Relaxed structures from a DFT study of interstitial Pd in HfZrO4 (P21)

They can include metastable forms and reference structures, such as a clean host or a free molecule. Learned potentials proposed many of the starting structures, and made any amorphous part.

A periodic cell (Hf16O64PdZr16, charge +1, atomic moments summing to 1 μB), relaxed in r2SCAN with forces of up to 0.11 eV/Å left:
97
Lattice="-0.0046 0 10.5321 10.0993 0 5.2652 -0.0023 10.1551 5.266" pbc="T T T"
O 2.159 0.729 1.92
Zr 1.199 2.55 2.475
Zr 3.861 0.026 2.795
O 2.888 3.259 3.367
O 0.126 6.335 3.726
O 0.197 1.283 3.893
O 5.225 1.28 3.868
O 0.183 3.812 4.074
O 2.827 5.836 4.544
O 2.841 0.734 4.569
O 7.906 0.692 4.574
Hf 3.882 2.529 5.108
Hf 1.211 5.032 5.403
O 2.199 3.25 5.979
O 7.258 3.303 5.995
O 2.199 8.385 5.977
O 4.839 1.277 6.484
O 9.905 1.266 6.502
O 4.83 6.358 6.469
O 4.864 3.809 6.669
O 2.115 0.687 7.186
O 7.212 0.728 7.167
O 2.192 5.762 7.179
O 7.175 5.797 7.192
Zr 6.221 2.54 7.741
Zr 1.254 7.568 7.74
Zr 6.178 7.636 7.717
Zr 1.191 2.523 7.752
Zr 8.886 5.043 8.004
Zr 3.823 0.042 8.079
Zr 8.912 0.104 8.118
Zr 3.881 5.075 8.077
O 7.914 8.355 8.517
O 2.89 3.242 8.618
O 7.944 3.216 8.614
O 2.889 8.341 8.608
O 0.172 1.252 9.146
O 5.222 1.272 9.138
O 0.251 6.251 9.147
O 5.228 6.357 9.142
O 5.255 3.813 9.342
O 0.114 8.868 9.343
O 5.217 8.904 9.305
O 0.172 3.739 9.392
O 2.82 0.755 9.833
O 2.863 5.817 9.826
O 7.883 5.802 9.806
O 7.887 0.801 9.858
Hf 8.89 7.596 10.121
Hf 3.857 7.626 10.347
Hf 3.873 2.545 10.368
Hf 8.916 2.574 10.386
Hf 1.186 5.071 10.705
Hf 6.207 5.092 10.704
Hf 1.148 10.149 10.688
Hf 6.209 10.152 10.689
O 7.14 8.336 11.123
O 2.21 3.276 11.25
O 2.16 8.339 11.194
O 7.257 3.319 11.267
O 10.067 6.422 11.516
O 4.848 1.28 11.732
O 9.887 1.287 11.739
O 4.819 6.362 11.745
O 4.85 3.819 11.925
O 4.78 8.916 11.914
O 9.934 3.831 11.972
O 9.936 8.935 12.002
O 7.186 0.724 12.447
O 2.15 5.781 12.441
O 7.161 5.729 12.523
Pd 8.614 7.329 12.653
Zr 6.19 2.543 12.986
Zr 1.177 7.625 12.968
Zr 6.008 7.662 13.019
Zr 8.91 0.042 13.301
Zr 3.838 5.071 13.329
Zr 8.907 4.892 13.473
O 7.913 3.155 13.933
O 2.873 8.32 13.86
O 7.685 8.523 14.015
O 5.191 6.358 14.408
O 5.238 3.817 14.597
O 0.199 8.888 14.565
O 5.154 8.912 14.603
O 7.885 5.808 15.129
Hf 3.831 7.629 15.639
Hf 8.902 2.472 15.688
Hf 8.899 7.607 15.672
Hf 6.193 5.078 15.985
Hf 1.162 10.149 15.979
Hf 6.217 10.152 15.96
O 7.215 8.356 16.505
O 9.887 6.338 16.958
O 9.926 3.792 17.213
O 4.838 8.9 17.187
O 9.888 8.89 17.192

A periodic cell (Hf16O64PdZr16), relaxed in r2SCAN with forces of up to 0.16 eV/Å left:
97
Lattice="-0.0046 0 10.5321 10.0993 0 5.2652 -0.0023 10.1551 5.266" pbc="T T T"
O 2.121 0.669 2.009
Zr 1.162 2.543 2.48
Zr 3.872 0.034 2.829
O 2.886 3.229 3.361
O 0.176 1.303 3.865
O 5.223 1.304 3.885
O 0.171 6.392 3.873
O 0.198 3.848 4.03
O 2.859 0.747 4.602
O 7.836 0.768 4.561
O 2.846 5.812 4.565
Hf 3.88 2.567 5.101
Hf 1.162 0.024 5.429
Hf 1.146 5.126 5.413
Hf 6.193 0.028 5.455
O 2.175 3.309 5.925
O 7.239 3.308 5.965
O 2.185 8.225 6.01
O 9.765 1.203 6.518
O 4.831 1.307 6.488
O 4.836 6.381 6.463
O 4.859 3.844 6.652
O 2.122 0.739 7.213
O 7.142 0.705 7.216
O 2.107 5.731 7.214
O 7.183 5.803 7.196
Zr 1.143 2.606 7.601
Zr 6.231 2.575 7.71
Zr 6.205 7.642 7.737
Zr 1.186 7.592 7.805
Zr 3.842 0.02 8.075
Zr 8.881 0.024 8.082
Zr 3.854 5.11 8.061
Zr 8.909 5.113 8.05
O 2.978 3.25 8.56
O 7.955 3.255 8.576
O 2.891 8.348 8.619
O 7.923 8.324 8.62
O 0.004 1.368 8.99
O 5.219 6.386 9.145
O 5.237 1.324 9.164
O 0.146 6.406 9.168
O 0.137 3.938 9.269
O 5.308 3.879 9.313
O 5.234 8.919 9.332
O 0.169 8.924 9.354
O 7.882 0.753 9.837
O 7.914 5.828 9.83
O 2.806 5.879 9.808
O 2.964 0.4 9.905
Pd 1.583 2.186 10.154
Hf 8.908 2.578 10.337
Hf 4.081 2.633 10.403
Hf 3.857 7.649 10.374
Hf 8.904 7.63 10.376
Hf 6.2 0.022 10.703
Hf 6.243 5.138 10.718
Hf 1.141 5.164 10.726
O 7.234 3.287 11.217
O 2.17 8.385 11.231
O 7.233 8.377 11.238
O 2.433 3.577 11.413
O 9.893 1.306 11.675
O 4.82 6.367 11.73
O 9.883 6.364 11.75
O 4.843 1.311 11.766
O 9.857 3.848 11.87
O 4.947 3.855 11.949
O 4.836 8.902 11.931
O 9.915 8.838 12.001
O 7.177 0.735 12.452
O 7.184 5.823 12.451
O 2.117 5.887 12.472
Zr 6.25 2.58 13.035
Zr 6.203 7.646 13.005
Zr 1.161 7.681 13.011
Zr 8.861 0.013 13.31
Zr 3.805 5.086 13.306
Zr 8.902 5.135 13.333
O 7.909 3.311 13.886
O 2.9 8.283 13.851
O 7.921 8.324 13.88
O 5.197 6.36 14.384
O 5.223 3.838 14.596
O 0.157 8.937 14.631
O 5.271 8.904 14.576
O 7.867 5.864 15.1
Hf 8.896 2.544 15.615
Hf 3.884 7.638 15.598
Hf 8.89 7.662 15.636
Hf 6.198 5.107 15.957
Hf 1.184 9.973 16.114
O 7.225 8.395 16.519
O 9.859 6.389 17.018
O 9.938 3.828 17.177
O 4.841 8.918 17.195
O 9.89 8.925 17.209

A periodic cell (Hf16O64PdZr16), relaxed in r2SCAN with forces of up to 0.28 eV/Å left:
97
Lattice="-0.0046 0 10.5321 10.0993 0 5.2652 -0.0023 10.1551 5.266" pbc="T T T"
Zr 0.908 2.752 2.516
O 2.72 3.431 3.436
O 5.303 1.202 3.877
O 0.189 1.343 3.865
O 0.187 6.394 3.861
O 0.11 3.916 4.086
O 2.862 0.701 4.616
O 7.946 0.723 4.576
O 2.879 5.824 4.553
Hf 3.858 2.529 5.078
Hf 1.154 0.033 5.441
Hf 6.242 0.012 5.436
Hf 1.198 5.128 5.443
O 2.1 8.147 5.816
O 2.177 3.274 5.949
O 7.213 3.262 5.901
O 4.853 1.281 6.436
O 4.847 6.357 6.447
O 9.978 1.341 6.482
O 4.845 3.821 6.618
O 2.13 0.715 7.203
O 7.233 0.724 7.164
O 2.132 5.77 7.2
O 7.161 5.765 7.159
O 2.046 10.138 7.272
Zr 1.164 2.578 7.716
Zr 6.237 2.569 7.686
Zr 6.25 7.602 7.721
Zr 1.177 7.703 7.669
Zr 3.861 0.011 8.026
Zr 8.943 0.044 8.043
Zr 3.869 5.119 8.03
Zr 8.866 5.182 8.071
Zr 3.872 9.883 8.221
O 2.907 3.253 8.539
O 7.975 3.243 8.557
O 2.949 8.067 8.64
O 7.949 8.318 8.588
O 5.214 1.282 9.025
O 0.182 1.305 9.121
O 5.246 6.33 9.132
O 0.197 6.401 9.111
O 0.181 3.849 9.293
O 5.296 3.826 9.264
O 0.204 8.939 9.301
O 5.26 8.805 9.402
O 7.914 0.772 9.81
O 7.885 5.844 9.817
O 2.856 0.734 9.851
O 2.902 5.72 9.867
Hf 3.896 2.583 10.222
Hf 8.893 2.583 10.38
Hf 3.863 7.535 10.43
Hf 8.925 7.647 10.354
Hf 1.154 5.122 10.666
Hf 6.213 5.089 10.701
O 2.109 3.339 11.162
O 7.25 3.322 11.219
O 7.236 8.345 11.226
O 2.191 8.373 11.212
O 5.048 1.355 11.542
O 9.891 1.312 11.725
O 9.896 6.381 11.733
O 4.87 6.353 11.763
O 9.911 3.844 11.917
O 4.856 3.853 11.89
O 4.879 8.895 11.948
O 9.827 8.913 11.864
O 7.235 0.689 12.442
O 2.145 5.834 12.429
O 7.215 5.809 12.441
Pd 3.159 1.864 12.57
Zr 6.207 2.512 12.967
Zr 6.255 7.646 12.998
Zr 1.172 7.659 12.988
Zr 8.927 0.034 13.319
Zr 3.852 5.124 13.321
Zr 8.92 5.113 13.312
O 7.932 3.245 13.841
O 2.911 8.321 13.832
O 7.945 8.376 13.874
O 5.242 6.349 14.388
O 5.193 3.786 14.542
O 0.193 8.918 14.563
O 5.248 8.898 14.587
O 7.899 5.834 15.083
Hf 8.913 2.557 15.576
Hf 3.874 7.613 15.597
Hf 8.94 7.644 15.603
Hf 6.201 5.068 15.918
Hf 1.173 10.119 15.95
Hf 6.266 10.137 15.92
O 7.254 8.335 16.489
O 9.883 6.41 17.004
O 9.791 3.922 17.131
O 4.87 8.889 17.201
O 9.911 8.927 17.171

A periodic cell (Hf16O64PdZr16, charge -1, atomic moments summing to 0.9 μB), relaxed in r2SCAN with forces of up to 0.19 eV/Å left:
97
Lattice="-0.0046 0 10.5321 10.0993 0 5.2652 -0.0023 10.1551 5.266" pbc="T T T"
O 2.098 0.757 1.929
Zr 1.101 2.611 2.443
O 2.856 3.203 3.275
O 5.192 1.193 3.762
O 0.108 1.341 3.834
O 0.076 6.489 3.835
O 0.17 3.923 4.036
O 2.921 0.341 4.484
O 7.867 0.772 4.551
Hf 3.747 2.196 4.9
Hf 6.19 0.013 5.409
Hf 0.884 5.32 5.397
Hf 1.143 0.11 5.471
O 1.829 2.175 5.673
Pd 3.118 4.315 5.895
O 7.265 3.282 5.956
O 2.182 8.464 5.971
O 4.807 1.308 6.437
O 9.86 1.349 6.455
O 4.829 6.409 6.46
O 5.1 3.959 6.903
O 7.165 0.708 7.16
O 2.009 5.913 7.227
O 7.203 5.865 7.167
O 2.011 0.452 7.358
Zr 1.2 2.531 7.619
Zr 6.199 7.644 7.709
Zr 1.131 7.707 7.739
Zr 6.253 2.554 7.777
Zr 3.811 10.069 7.926
Zr 8.881 0.053 8.049
Zr 8.865 5.171 8.034
Zr 3.84 0.021 8.079
Zr 3.822 5.118 8.18
O 2.94 8.189 8.52
O 2.875 3.194 8.607
O 7.922 3.327 8.617
O 7.905 8.37 8.59
O 5.205 1.296 9.122
O 0.168 1.356 9.124
O 0.142 6.429 9.156
O 5.253 6.367 9.162
O 0.156 3.9 9.31
O 5.246 8.878 9.291
O 0.168 8.979 9.316
O 5.181 3.833 9.443
O 7.846 0.823 9.79
O 2.853 0.738 9.868
O 2.827 5.824 9.889
O 7.885 5.852 9.857
Hf 8.846 7.74 10.331
Hf 3.828 2.557 10.39
Hf 8.925 2.606 10.358
Hf 3.852 7.666 10.355
Hf 6.215 0.047 10.681
Hf 1.125 0.082 10.676
Hf 1.116 5.137 10.701
Hf 6.193 5.114 10.725
O 2.133 3.311 11.211
O 7.233 3.308 11.237
O 2.135 8.311 11.19
O 7.172 8.377 11.231
O 4.827 1.292 11.702
O 4.796 6.381 11.749
O 9.717 1.305 11.784
O 9.731 6.499 11.792
O 9.934 3.9 11.871
O 4.822 8.918 11.914
O 9.864 8.983 11.884
O 4.827 3.836 11.975
O 7.143 0.713 12.446
O 2.092 5.785 12.481
O 7.135 5.795 12.493
Zr 6.204 2.571 12.997
Zr 6.178 7.634 13.013
Zr 1.18 7.715 12.968
Zr 8.884 0.073 13.314
Zr 3.805 5.082 13.346
Zr 8.882 5.139 13.363
O 7.936 3.274 13.842
O 2.907 8.33 13.857
O 7.913 8.356 13.855
O 5.155 6.333 14.413
O 5.248 3.748 14.602
O 5.232 8.905 14.574
O 0.164 8.973 14.574
O 2.666 5.999 15.032
O 7.86 5.849 15.103
Hf 8.917 2.605 15.592
Hf 3.835 7.662 15.621
Hf 8.906 7.681 15.625
Hf 6.177 5.049 15.981
O 7.232 8.412 16.479
O 9.869 6.418 17.001
O 4.863 8.895 17.132
O 9.861 3.884 17.179
O 9.877 8.946 17.168

A periodic cell (Hf16O64PdZr16, charge -1, atomic moments summing to 0.9 μB), relaxed in r2SCAN with forces of up to 0.22 eV/Å left:
97
Lattice="-0.0046 0 10.5321 10.0993 0 5.2652 -0.0023 10.1551 5.266" pbc="T T T"
O 2.153 0.638 1.917
Zr 1.163 2.516 2.412
O 2.999 3.134 3.285
O 0.132 1.274 3.831
O 5.226 1.233 3.861
O 0.154 6.406 3.871
O 0.087 3.799 4.127
O 2.817 0.763 4.547
O 7.854 0.697 4.557
O 2.889 5.812 4.607
Hf 3.864 2.539 5.056
Hf 1.125 0.068 5.396
Hf 1.158 5.068 5.474
O 7.177 3.229 5.931
O 2.177 3.269 5.925
O 2.198 8.326 6.013
O 9.898 1.218 6.43
O 4.822 1.254 6.447
O 4.845 6.346 6.469
O 4.836 3.812 6.634
O 2.122 0.735 7.179
O 7.183 0.694 7.184
O 2.125 5.756 7.218
O 7.206 5.774 7.186
Zr 1.169 2.529 7.723
Zr 6.2 2.534 7.701
Zr 1.167 7.623 7.751
Zr 6.192 7.608 7.766
Zr 3.857 5.073 8.047
Zr 8.922 5.061 8.045
Zr 3.842 0.024 8.068
Zr 3.834 10.107 8.103
O 2.89 3.229 8.563
O 7.874 3.257 8.609
O 7.912 8.32 8.607
O 2.877 8.247 8.659
O 0.155 1.256 9.111
O 5.221 1.261 9.119
O 0.17 6.33 9.117
O 5.189 6.313 9.102
O 0.151 3.761 9.293
O 5.232 3.791 9.286
O 0.174 8.894 9.318
O 5.206 8.843 9.377
O 7.874 0.699 9.817
O 2.841 0.777 9.827
O 7.906 5.839 9.804
O 2.821 5.705 9.887
Hf 3.865 2.522 10.339
Hf 8.881 2.504 10.35
Hf 8.931 7.629 10.355
Hf 3.76 7.491 10.517
Hf 1.089 4.957 10.621
Hf 6.288 5.026 10.616
Hf 6.17 10.118 10.697
O 2.115 3.138 11.111
O 7.237 3.235 11.227
O 7.264 8.374 11.245
O 2.144 8.552 11.18
O 5.116 6.326 11.638
O 4.835 1.247 11.72
O 9.859 1.288 11.729
O 9.888 6.344 11.73
O 4.877 3.779 11.869
O 9.914 3.805 11.942
O 9.911 8.865 11.925
O 4.835 8.85 11.983
O 7.178 0.671 12.441
O 2.903 6.635 12.366
O 7.246 5.731 12.46
Zr 6.22 2.49 12.985
Zr 6.264 7.622 12.974
Zr 1.212 7.766 12.954
Pd 1.673 5.114 13.167
Zr 8.885 0 13.331
Zr 4.109 5.074 13.272
Zr 8.912 5.065 13.314
Zr 8.898 10.143 13.296
O 7.932 3.185 13.841
O 7.957 8.29 13.866
O 2.769 8.535 14.04
O 5.298 6.374 14.42
O 5.308 3.806 14.563
O 0.148 8.915 14.595
O 5.225 8.882 14.59
O 7.925 5.77 15.119
Hf 8.865 2.485 15.607
Hf 3.86 7.619 15.63
Hf 8.918 7.61 15.632
Hf 6.233 5.082 15.983
Hf 1.192 10.132 15.951
Hf 6.196 10.124 15.96
O 7.216 8.316 16.484
O 9.958 6.362 16.963
O 9.727 3.722 17.103
O 4.847 8.87 17.214
O 9.852 8.914 17.17

A periodic cell (Hf16O64PdZr16, charge -3, atomic moments summing to 0.8 μB), relaxed in r2SCAN with forces of up to 0.31 eV/Å left:
97
Lattice="-0.0046 0 10.5321 10.0993 0 5.2652 -0.0023 10.1551 5.266" pbc="T T T"
O 0.013 1.307 1.167
O 2.204 0.659 1.978
Zr 1.205 2.533 2.506
Zr 3.9 0.064 2.898
O 2.96 3.226 3.369
O 5.27 1.348 3.942
O 0.251 1.385 3.948
O 0.23 6.42 3.9
O 0.304 3.938 4.053
O 7.932 0.586 4.575
O 2.898 0.758 4.641
O 2.88 5.807 4.596
Hf 3.928 2.586 5.15
Hf 1.156 0.052 5.423
Hf 1.213 5.132 5.503
O 2.216 3.306 6.001
O 7.245 3.54 5.976
O 2.174 8.338 5.974
O 4.944 1.315 6.541
O 4.809 6.395 6.536
O 4.869 3.854 6.715
O 7.711 1.425 6.844
O 2.18 0.727 7.217
O 2.183 5.814 7.238
O 7.173 5.828 7.28
Zr 1.172 2.576 7.809
Zr 6.328 2.635 7.764
Zr 1.164 7.683 7.762
Zr 6.242 7.675 7.768
Zr 3.917 0.03 8.051
Zr 3.889 5.124 8.118
Zr 8.95 5.184 8.054
O 8.03 8.274 8.541
O 2.908 3.271 8.64
O 2.952 8.309 8.613
O 7.973 3.425 8.69
O 0.176 1.29 9.148
O 5.221 1.323 9.173
O 0.256 6.353 9.195
O 5.255 6.392 9.177
O 0.349 8.912 9.247
O 0.192 3.818 9.399
O 5.269 3.867 9.386
O 5.287 8.958 9.364
O 2.884 0.774 9.853
O 2.877 5.786 9.889
O 7.991 5.791 9.888
Pd 8.286 0.363 10.338
Hf 8.981 7.631 10.346
Hf 3.893 2.603 10.388
Hf 9.004 2.811 10.376
Hf 3.87 7.641 10.369
Hf 1.215 0.021 10.691
Hf 1.156 5.086 10.735
Hf 6.272 5.131 10.748
Hf 6.279 10.095 10.868
O 7.182 8.143 11.076
O 2.156 8.336 11.204
O 2.234 3.311 11.273
O 7.286 3.341 11.3
O 4.787 1.343 11.817
O 9.92 1.371 11.787
O 4.87 6.371 11.772
O 9.925 6.385 11.779
O 9.907 8.904 11.842
O 4.683 8.86 11.857
O 4.897 3.845 11.961
O 9.962 3.894 11.999
O 7.133 0.665 12.526
O 7.183 5.708 12.523
O 2.163 5.794 12.498
O 6.686 9.7 12.882
Zr 6.259 2.578 13.044
Zr 1.198 7.669 12.987
Zr 6.255 7.668 12.996
Zr 8.704 10.054 13.197
Zr 8.926 0.032 13.344
Zr 3.892 5.1 13.342
Zr 8.916 5.145 13.438
O 8.192 7.922 13.704
O 7.966 3.181 13.946
O 2.858 8.344 13.897
O 5.229 6.4 14.422
O 5.26 3.884 14.64
O 0.227 8.938 14.565
O 5.106 8.878 14.65
O 7.936 5.804 15.168
Hf 8.919 7.709 15.594
Hf 3.828 7.605 15.663
Hf 8.809 2.451 15.802
Hf 6.219 5.205 16.009
Hf 5.959 10.139 15.992
O 7.09 8.18 16.457
O 9.895 6.392 17.018
O 9.96 8.935 17.207
O 9.917 3.817 17.265
O 4.793 8.92 17.253

A periodic cell (Hf16O64PdZr16, charge -1, atomic moments summing to 0.8 μB), relaxed in r2SCAN with forces of up to 0.24 eV/Å left:
97
Lattice="-0.0046 0 10.5321 10.0993 0 5.2652 -0.0023 10.1551 5.266" pbc="T T T"
O 2.099 0.601 1.939
Zr 1.186 2.494 2.468
O 2.926 3.191 3.286
O 5.274 1.287 3.841
O 0.211 6.311 3.815
O 0.155 1.239 3.853
O 0.229 3.798 4.04
O 2.885 5.755 4.501
O 7.968 0.648 4.627
O 2.857 0.707 4.554
Hf 3.944 2.537 5.053
Hf 6.222 0.004 5.395
Hf 1.226 5.021 5.404
O 2.268 3.23 5.935
O 2.191 8.271 5.898
O 7.269 3.214 5.964
O 9.938 1.229 6.432
O 4.87 1.264 6.442
O 4.864 6.314 6.435
O 4.904 3.785 6.66
O 2.13 0.665 7.146
O 2.217 5.737 7.136
O 7.214 5.718 7.165
O 7.207 0.673 7.266
Zr 1.226 2.5 7.745
Zr 6.252 2.528 7.747
Zr 1.208 7.53 7.698
Zr 6.277 7.632 7.671
Zr 3.923 5.08 8.034
Zr 8.934 5.066 8.028
Zr 3.844 10.148 8.097
O 2.93 3.236 8.591
O 7.96 3.229 8.648
O 8.015 8.203 8.558
O 2.929 8.252 8.559
O 0.176 6.251 9.04
O 0.222 1.214 9.131
O 5.138 1.245 9.074
O 5.255 6.365 9.094
O 0.328 8.781 9.235
O 0.194 3.741 9.31
O 5.306 3.821 9.32
O 5.252 8.893 9.303
O 2.847 0.708 9.802
O 2.863 5.778 9.792
O 7.903 5.836 9.757
Hf 3.894 2.554 10.325
Hf 3.877 7.604 10.312
Hf 8.933 7.56 10.338
Pd 8.298 0.025 10.414
Hf 8.894 2.659 10.437
Hf 1.173 5.025 10.643
Hf 6.245 5.164 10.702
Hf 1.155 10.11 10.657
O 6.978 1.808 10.793
O 2.217 3.234 11.207
O 2.215 8.331 11.19
O 7.26 8.392 11.174
O 7.651 3.88 11.541
O 4.83 6.347 11.709
O 9.918 6.257 11.66
O 4.646 1.241 11.794
O 9.867 1.262 11.762
O 4.984 3.769 11.857
O 10.082 3.76 11.937
O 9.952 8.792 11.868
O 4.852 8.895 11.871
O 2.173 5.726 12.41
O 7.202 6 12.424
O 7.015 0.266 12.656
Zr 6.349 2.376 12.775
Zr 1.194 7.56 12.95
Zr 6.217 7.679 12.972
Zr 8.792 4.941 13.165
Zr 8.978 10.059 13.179
Zr 3.913 5.029 13.283
Zr 3.824 10.134 13.258
O 7.975 3.01 13.841
O 7.999 8.219 13.761
O 2.877 8.285 13.826
O 5.245 6.342 14.351
O 5.178 8.87 14.542
O 5.248 3.828 14.576
O 0.198 8.842 14.571
O 7.919 5.654 15.007
Hf 8.947 7.505 15.498
Hf 8.952 2.495 15.62
Hf 3.856 7.539 15.58
Hf 6.235 5.05 15.937
Hf 1.2 10.103 15.931
Hf 5.91 10.119 15.989
O 7.172 8.113 16.381
O 9.915 6.295 16.932
O 9.931 3.759 17.187
O 4.773 8.831 17.16
O 9.947 8.841 17.18
Zr 8.923 10.08 18.65

A periodic cell (Hf16O64PdZr16, charge +4), relaxed in r2SCAN with forces of up to 0.16 eV/Å left:
97
Lattice="-0.0046 0 10.5321 10.0993 0 5.2652 -0.0023 10.1551 5.266" pbc="T T T"
O 2.22 0.554 1.737
Zr 1.392 2.237 2.607
O 2.869 3.378 3.397
O 0.063 1.183 3.786
O 5.201 1.224 3.788
O 0.214 6.312 3.826
O 2.672 0.9 4.283
O 2.911 5.797 4.632
Hf 3.893 2.528 5.033
Hf 1.205 5.021 5.415
O 2.202 8.355 5.873
O 2.267 3.202 5.984
O 7.354 3.322 6.003
O 4.836 1.231 6.392
O 9.959 1.273 6.38
O 4.906 6.33 6.438
O 4.934 3.766 6.633
O 2.259 0.499 6.94
O 7.208 0.716 7.057
O 7.207 5.755 7.195
O 2.314 5.851 7.211
O 0.264 3.954 7.25
Zr 1.154 7.753 7.588
Zr 1.424 2.139 7.674
Zr 6.256 2.474 7.677
Zr 6.286 7.596 7.702
Zr 4.14 5.082 7.972
Zr 3.906 10.068 7.997
Zr 8.879 5.018 8.191
O 7.855 3.202 8.645
O 2.803 3.444 8.577
Pd 1.384 4.859 8.619
O 2.863 8.309 8.585
O 7.942 8.361 8.56
O 0.137 6.351 8.882
O 0.101 1.285 9.025
O 5.201 1.248 9.094
O 5.215 6.348 9.133
O 0.177 8.823 9.203
O 5.237 3.787 9.302
O 5.214 8.851 9.273
O 2.673 0.986 9.498
O 7.805 0.635 9.679
O 10.031 3.796 9.803
O 0.097 3.935 9.831
O 7.843 5.888 9.814
O 2.714 5.675 9.881
Hf 8.743 2.343 10.328
Hf 3.837 7.607 10.345
Hf 8.945 7.601 10.305
Hf 3.924 2.523 10.358
Hf 1.132 10.082 10.544
Hf 1.151 0.021 10.563
Hf 6.197 10.112 10.613
Hf 6.206 5.089 10.681
O 2.142 8.293 11.141
O 7.262 8.378 11.191
O 7.392 3.435 11.335
Hf 1.237 4.894 11.282
O 2.313 3.153 11.358
O 9.954 6.327 11.637
O 4.84 1.233 11.669
O 9.99 1.309 11.652
O 4.812 6.321 11.683
O 4.837 8.852 11.838
O 9.894 8.911 11.788
O 4.922 3.777 11.922
O 7.281 0.811 12.264
O 7.133 5.843 12.398
O 0.104 3.761 12.499
O 2.296 5.932 12.597
Zr 6.224 7.643 12.932
Zr 6.235 2.518 12.981
Zr 1.155 7.672 12.977
Zr 8.855 10.095 13.207
Zr 8.698 5.059 13.273
Zr 3.936 10.087 13.272
Zr 3.971 5.087 13.37
O 7.945 8.266 13.816
O 7.943 3.243 13.875
O 2.88 8.373 13.867
O 5.28 6.349 14.384
O 0.19 8.9 14.49
O 5.245 8.871 14.515
O 5.304 3.778 14.587
O 7.83 0.742 14.967
O 7.911 5.822 15.051
Hf 8.851 2.419 15.596
Hf 3.875 7.581 15.578
Hf 8.922 7.578 15.6
Hf 6.187 10.09 15.911
Hf 6.282 5.066 15.95
O 7.268 8.336 16.461
O 9.895 6.307 17.009
O 4.89 8.84 17.139
O 9.882 8.901 17.084
Zr 8.881 10.144 18.492

A periodic cell (Hf16O64PdZr16, charge +3, atomic moments summing to 0.9 μB), relaxed in r2SCAN with forces of up to 0.19 eV/Å left:
97
Lattice="-0.0046 0 10.5321 10.0993 0 5.2652 -0.0023 10.1551 5.266" pbc="T T T"
O 2.231 0.841 1.994
Zr 0.936 2.579 2.523
O 2.722 3.34 3.393
O 5.021 1.307 3.574
O 0.142 1.265 3.888
O 0.181 6.35 3.916
O 0.158 3.829 4.084
O 2.813 0.698 4.588
O 2.849 5.868 4.633
Hf 3.864 2.504 5.173
Hf 1.179 5.08 5.472
O 2.167 3.285 5.932
O 7.264 3.303 5.969
O 2.304 8.519 6.144
O 4.934 1.208 6.294
O 9.911 1.274 6.487
O 4.858 6.373 6.531
O 4.858 3.788 6.723
O 7.261 0.7 7.174
O 2.164 0.777 7.176
O 2.161 5.821 7.203
O 7.203 5.807 7.227
Zr 6.277 2.532 7.695
Zr 1.111 2.555 7.713
Zr 1.137 7.594 7.764
Zr 6.267 7.617 7.798
Zr 3.892 5.142 8.071
Zr 8.893 5.118 8.101
Zr 3.745 9.853 8.19
O 2.825 3.332 8.488
O 7.953 3.259 8.615
O 7.934 8.369 8.699
O 2.857 8.153 8.758
O 5.115 1.245 8.86
O 0.144 1.269 9.147
O 0.215 6.347 9.201
O 5.264 6.355 9.204
O 5.263 3.803 9.34
O 0.23 3.812 9.36
O 0.215 8.881 9.371
O 5.21 8.877 9.422
O 2.794 0.7 9.751
O 7.852 0.787 9.808
O 2.9 5.745 9.899
O 7.895 5.832 9.868
Hf 3.822 2.461 9.97
Hf 8.897 2.553 10.382
Hf 8.959 7.61 10.401
Hf 3.895 7.535 10.491
Hf 1.159 0.012 10.703
Hf 1.192 5.092 10.723
Hf 6.252 5.064 10.73
Hf 6.32 10.061 10.748
Hf 1.162 10.149 10.75
O 2.209 3.189 11.197
O 7.255 3.298 11.271
O 7.313 8.348 11.317
O 4.966 1.394 11.395
O 2.275 8.418 11.357
O 9.874 1.271 11.743
O 4.881 6.295 11.826
O 9.914 6.365 11.788
O 9.893 3.83 11.945
O 4.935 8.806 11.998
O 9.943 8.899 11.953
O 4.92 3.828 12.163
O 7.235 0.706 12.441
O 2.183 5.787 12.477
O 7.231 5.782 12.491
Pd 3.683 2.305 12.576
Zr 1.187 7.596 13.046
Zr 6.429 2.504 13.058
Zr 6.287 7.59 13.081
Zr 3.808 10.04 13.229
Zr 8.941 5.126 13.381
Zr 8.904 10.126 13.365
Zr 3.895 5.216 13.455
O 7.999 3.314 13.92
O 7.962 8.335 13.949
O 2.895 8.265 13.957
O 5.269 6.377 14.496
O 0.221 8.892 14.643
O 5.17 3.809 14.701
O 5.237 8.893 14.65
O 7.791 0.855 15.028
O 7.904 5.834 15.137
Hf 8.935 2.567 15.644
Hf 8.95 7.603 15.691
Hf 3.892 7.662 15.712
Hf 6.216 5.075 16.008
Hf 6.275 10.098 15.961
O 7.286 8.366 16.562
O 9.926 6.35 17.052
O 9.88 3.839 17.191
O 9.936 8.875 17.249
O 4.922 8.922 17.276
Zr 8.928 10.147 18.611
